First-principles data

## K$_2$PtP$_2$ (Cmcm, No. 63), compare: mixture
GGA-PBE results
electronic band gap at the PBE level: 0.68 eV

## ThTe2 (P-3m1), compare: structure
GGA-PBE results
electronic band gap at the PBE level: 1.61 eV

## NaNbSe$_2$ (P6$_3$/mmc, No. 194), compare: elements
GGA-PBE results
electronic band gap at the PBE level: 0.49 eV

## Bi$_4$O$_5$Se (P2/c, No. 13), compare: mixture
GGA-PBE results
electronic band gap at the PBE level: 0.85 eV